DFT results

With HSE06 + SOC, we obtain for n-type carriers in monoclinic CuCd2GaS4 (#8) a Seebeck coefficient α for a doping density of 1e+18/cm³ at room temperature of -283 μV K⁻¹, a Seebeck coefficient α for a doping density of 1e+19/cm³ at room temperature of -115 μV K⁻¹ and a Seebeck coefficient α for a doping density of 1e+20/cm³ at room temperature of -33 μV K⁻¹. Calculations on Ba2La2Mn4O11 (Cmmm) with r2SCAN+U yield a DOS-weighted average phonon frequency ω_av of 297 cm⁻¹, a Debye temperature from the first moment of the phonon density of states of 571 K, a widest phononic band gap of 0 cm⁻¹, an E_ZPE of 55.3 meV atom⁻¹ and an isochoric specific heat capacity (298 K) of 0.412 J/(g K).